First-principles data

Ru2MoCrN4 (P-6m2) by RPA@r2SCAN -> formation energy 0.10 eV per atom
ZnGa2S4 (P-3m1), at 4 GPa by SevenNet-0+D3(BJ) (machine-learned potential) -> cell volume per atom 18.5 Å^3/atom
TaNi2 (Fd-3m) by EAM (force field) -> Voigt–Reuss–Hill shear modulus 70.67 GPa, polycrystalline Young's modulus (Hill) 186.4 GPa, elastic stiffness constant C11 248.9 GPa, elastic stiffness constant C12 133.2 GPa, elastic stiffness constant C44 80.81 GPa, VRH Poisson's ratio 0.319
Fe3Ni2 (R-3m) by MACE-MPA-0 (machine-learned potential) -> Voigt–Reuss–Hill shear modulus 37.68 GPa, polycrystalline Young's modulus (Hill) 104.6 GPa, VRH Poisson's ratio 0.388, polycrystalline longitudinal elastic wave velocity vl 5.041 km/s, polycrystalline shear wave velocity 2.155 km/s, θD from the mean sound velocity 319.7 K [expt.: Fe0.60Ni0.40 (alloy, Fm-3m): shear modulus = 72 GPa (paramagnetic-state modulus)]
Zn4SSe2Te (Pmm2) by LDA -> electron effective mass m* 0.10 mₑ
BaSr2Mg3O6 (C2), +1.5% shear deformation between [100] and [010] by r2SCAN+D3(BJ)-ATM+SOC -> electron effective mass m* 0.43 mₑ
NaAg3HfS4 (P-43m) by PBEsol -> lowest zone-center optical phonon frequency (negative if imaginary) 42.84 cm^-1
Ca2SnO4 (Pnma) by sX-LDA -> calculated energy band gap 3.82 eV [expt.: Ca2SnO4 (Pbam): band gap = 5.05 eV]